Calculated properties

When La7SiBi2N2 (space group I4/mmm) is calculated with r²SCAN+rVV10, the real dielectric function ε1(633 nm) is 6.1 and the imaginary part of the dielectric function at 633 nm is 9.9.
We ran r2SCAN on Pd3BaSi2 (space group C2/m) and found that its real dielectric function ε1(633 nm) is -6.9 and its imaginary part of the dielectric function at 633 nm is 11.
When Ga3In4Ba2Ge (space group P-4m2) is calculated with r2SCAN, the real dielectric function ε1(633 nm) is -1.4 and the imaginary part of the dielectric function at 633 nm is 25.
When Ca4Ir8P7 (space group P21/m) is calculated with r2SCAN, the real dielectric function ε1(633 nm) is 5.2 and the imaginary part of the dielectric function at 633 nm is 16.
When SnPd5Te (space group P4/mmm) is calculated with r2SCAN, the real dielectric function ε1(633 nm) is -9.8 and the imaginary part of the dielectric function at 633 nm is 17.
When Sn2Pd2Rh4B (space group I4/mmm) is calculated with r2SCAN, the real dielectric function ε1(633 nm) is -6.5 and the imaginary part of the dielectric function at 633 nm is 25.
When MgSc5Sb6 (space group C2/m) is calculated with r²SCAN+rVV10, the real dielectric function ε1(633 nm) is 7.6 and the imaginary part of the dielectric function at 633 nm is 14.
We ran r2SCAN on Nb5ScC6 (space group C2/m) and found that its real dielectric function ε1(633 nm) is 0.79 and its imaginary part of the dielectric function at 633 nm is 9.0.
When LaIr2Zn9 (space group I41/amd) is calculated with r2SCAN, the real dielectric function ε1(633 nm) is -6.5 and the imaginary part of the dielectric function at 633 nm is 19.
We ran r2SCAN on Y2Ru3Ga (space group P63/mmc) and found that its real dielectric function ε1(633 nm) is -1.3 and its imaginary part of the dielectric function at 633 nm is 24.
We ran r2SCAN on CaY2CBi (space group P4/mmm) and found that its real dielectric function ε1(633 nm) is 4.7 and its imaginary part of the dielectric function at 633 nm is 7.8.
We ran r2SCAN on InRuMg2 (space group Immm) and found that its real dielectric function ε1(633 nm) is 4.3 and its imaginary part of the dielectric function at 633 nm is 11.
We ran r2SCAN on Ni3La3Ge (space group C2/m) and found that its real dielectric function ε1(633 nm) is -3.8 and its imaginary part of the dielectric function at 633 nm is 20.
We ran r2SCAN on Al4Ru5Sc (space group P4/mmm) and found that its real dielectric function ε1(633 nm) is -3.1 and its imaginary part of the dielectric function at 633 nm is 5.0.
We ran r2SCAN on Y2Ir4ZnGe3 (space group P-4m2) and found that its real dielectric function ε1(633 nm) is 2.5 and its imaginary part of the dielectric function at 633 nm is 20.
When Rh8W (space group I4/mmm) is calculated with r2SCAN, the real dielectric function ε1(633 nm) is -18 and the imaginary part of the dielectric function at 633 nm is 43.
We ran r2SCAN on Ag9Cu (space group Cmmm) and found that its real dielectric function ε1(633 nm) is -16 and its imaginary part of the dielectric function at 633 nm is 1.2.
When YSi (space group Pnma) is calculated with r2SCAN, the real dielectric function ε1(633 nm) is 7.0 and the imaginary part of the dielectric function at 633 nm is 13.
We ran r2SCAN on Eu2LiGe3 (space group Pnnm) and found that its real dielectric function ε1(633 nm) is 8.8 and its imaginary part of the dielectric function at 633 nm is 12.
When ZnAu4Ba2Ge3 (space group P-4m2) is calculated with r2SCAN, the real dielectric function ε1(633 nm) is -0.69 and the imaginary part of the dielectric function at 633 nm is 18.
When Zn2Ni7Ca3 (space group R-3m) is calculated with r2SCAN, the real dielectric function ε1(633 nm) is -6.8 and the imaginary part of the dielectric function at 633 nm is 16.
We ran r²SCAN+rVV10 on Sn4AuSb2 (space group C2/m) and found that its real dielectric function ε1(633 nm) is -6.8 and its imaginary part of the dielectric function at 633 nm is 25.
When ZrLaAs2 (space group R-3m) is calculated with r2SCAN, the real dielectric function ε1(633 nm) is 9.0 and the imaginary part of the dielectric function at 633 nm is 9.3.
We ran r2SCAN on Sr2Rh12Si7 (space group P-6) and found that its real dielectric function ε1(633 nm) is -1.6 and its imaginary part of the dielectric function at 633 nm is 22.